According to r²SCAN-D4/SMD//B3LYP-D4, the aqueous cleavage of the Si-N bond of Si(NH2)3-N(SiH3)2 (a cluster model of silicon nitride) by NH2OH (by its O) (3 additional explicit H₂O, etchant at 1 mol L⁻¹, associative reaction path) (remark: this method missed its lab check; ωB97M-V's Si-N barriers are far below those from measured etch rates) has a Gibbs free energy barrier at 25 °C (largest rise from the reactants or any preceding minimum) of 60.5 kJ mol⁻¹ and a log10(k_Eyring/s⁻¹) per bond at 25 °C with 1 mol/L etchant of 2.2. According to HSE06, hydrogen in an interstitial position in wurtzite gallium nitride in No. 186 (charge 0, spin 1/2, about C3v symmetry, nucleus: H with 3 Ga at 2.05 Å and 3 N at 2.14 Å, part of the defect and with the most spin) (remark: this charge is never the stable one) has an A_iso(¹H) of 1179 MHz, a ¹H anisotropic hyperfine constant b (A∥ = a + 2b) of 0.78 MHz, a ∫(ρ↑ − ρ↓) dV over the atom's Voronoi cell of 0.569 electrons, a PAW-sphere s spin population of the atom of 0.309 electrons and a net p-electron spin within the atom's projector augmented-wave sphere of 0.001 electrons. According to RPBE//rev-vdW-DF2, splitting of chemisorbed CH2CH into adsorbed C2H2 and a hydrogen adatom on Al-terminated θ-CuAl2(001) has a reaction barrier measured from the adsorbed reactant of 1.26 eV. At the detailed balance with unit sticking on r²SCAN+rVV10//rev-vdW-DF2 level, Al(CH3)I2 on the (111) surface of copper (remark: the same calculation in rev-vdW-DF2 missed its lab check on binding energies) shows a log10(kd/s⁻¹) for desorption at 200 °C of -11.5, a log10(kd/s⁻¹) for desorption at 300 °C of -6.6 and a log10(kd/s⁻¹) for desorption at 400 °C of -3.2. According to PBE0-D3(BJ)//ωB97X-D3(BJ), gaseous Rh(EtCp)(CO) (name: carbonyl(ethylcyclopentadienyl)rhodium) (remark: not checked against measurements; a ground state's spin is unsure) has an ionisation energy (vertical) of 6.71 eV, an adiabatic ionisation potential (AIP) of 6.55 eV, an EA_vert of 1.08 eV and an EA_adiab of 1.45 eV. At the rev-vdW-DF2 level, SiPh(OMe)3 adsorbed on bare β-Mo2N(001) (coverage 0.69 per nm², intact) (remark: the same calculation in r2SCAN+rVV10 missed its lab check; the surface is metastable, as it has a lower form) shows an adsorption energy (negative if bound) of -4.00 eV. At the rev-vdW-DF2//r²SCAN+rVV10 level, SiHCl3 on a Ge(100)-(2×1) slab whose dimer atoms each carry one H (coverage 0.78 × 10¹⁴ cm⁻², molecular state) (remark: not checked against measurements) shows an adsorption energy (negative if bound) of -0.27 eV. At the transition-state theory on optB88-vdW//r²SCAN+rVV10 level, acetic acid adsorbed on wurtzite CoO(0001) with 5.7 bridging OH per nm² (a model of native cobalt oxide) (lateral cell area 1.40 nm², under 10 Pa of gas) (remark: not checked against measurements; this method nearly closes the oxide's gap) shows a log10 θ_mol,eq (fractional, non-reactive) at 250 °C of -6.0. At the ωB97M-V//ωB97X-D3(BJ) level, the gas-phase dissociative ionization e⁻ + WCl5(SMe) → WCl4(SMe) + Cl⁺ + 2 e⁻ (remark: not checked against measurements) shows a minimum energy thermochemically required for the reaction at 0 K of 14.61 eV. According to PBEsol + Boltzmann transport with a constant mean free path, Na2Tl in No. 20 (r²SCAN geometry, a < c < b setting) (remark: the same calculation in r2SCAN missed its lab check) has an apparent carrier density 1/(e·abs(⟨RH⟩)) at 295 K of 0.176 ×10²² cm⁻³ and a ratio of Hall mobility to mean free path (in nm) at 295 K of 3.12 cm²/Vs. At the PBEsol level, amorphous-phase TiN (generated by melt quenching) (remark: one sample is partly crystalline; a learned potential made the glass) shows a typical N–N nearest-neighbor distance of 2.67 Å, a typical nearest-neighbour distance from N to Ti of 1.98 Å and a typical Ti–Ti nearest-neighbor distance of 2.76 Å. At the HSE06 ΔSCF on r²SCAN+rVV10 geometries level, an Al atom (bonded to C and 2 Cl, and to O of the surface) of intact adsorbed AlMeCl2 on α-cristobalite SiO2(101) with 4.9 single silanols per nm² (coverage 0.61 per nm²) (remark: not checked against measurements) shows a core-level Al 2p3/2 binding-energy shift (relative to Al bonded to C and 2 Cl in gaseous AlMeCl2) of -1.35 eV. According to r²SCAN ΔSCF on r²SCAN+rVV10 geometries, an O atom (in C8H8O2Ru; bonded to C; one of 2 alike) of the adsorbed product of the step Ru(chd)(CO)3 → Ru(chd)(CO)2* + CO (chd = 1,3-cyclohexadiene) on (0001) face of beta-Si3N4 bearing 6.0 NH2 and 6.0 NH species per square nanometre (0.67 nm⁻² coverage) (remark: not checked against measurements; the product may have lower forms) has a core-level O 1s binding-energy shift (relative to O bonded to C in gaseous Ru(chd)(CO)3) of -2.44 eV, an initial-state part of the O 1s shift (relative to O bonded to C in gaseous Ru(chd)(CO)3) of -1.55 eV and a final-state (screening) part of the O 1s shift (relative to O bonded to C in gaseous Ru(chd)(CO)3) of -0.89 eV. According to B3LYP-D4/C-PCM, TS1 for Si–O cleavage by H3PO4 in the SiO2 cluster model SiF3-OSi(OSiH3)3 in aqueous solution (3 further explicit waters, etchant at 1 mol/L, associative path; at this point: Si-O forms) has a length of the Si–O bond to the leaving group of 1.603 Å, an imaginary-mode frequency νi (magnitude) of 147 1/cm, a Si···O distance for the bond being formed of 2.278 Å and a ∠(forming bond, bond to LG) of 83 °. According to r²SCAN+rVV10, a substrate-free Hf0.5Zr0.5O2 film with a thickness of 8 cation layers, cut parallel to the (011) plane of the polar Pca21 crystal (polar axis c, Hf and Zr in alternate planes, at -3% biaxial strain, with 1 × (OH⁻ added on the positive face and H⁺ added on the negative face) per 35 Å² cell) (remark: not checked against measurements; sensitive to the arrangement of H) has a vacuum level difference between the polar faces (positive minus negative) of 0.90 eV. At the rev-vdW-DF2//r²SCAN+rVV10 level, the etch step (*Si)2(*SiH)Si(OH) + HCl(g) → (*Si)(*SiH)SiCl(OH) + *SiH (HCl breaking the Si-Si back bond) on one-OH-one-H-per-dimer Si(100)-(2×1) with all OH on the same side of the row (A = 1.18 nm² per surface cell) (remark: not checked against measurements) shows an E_ads before reaction (negative = bound) of -0.52 eV, a ΔE from the separated reactants to the product of -0.43 eV and an energy of reaction at the most stable site found, referenced to the separated reactants of -0.53 eV.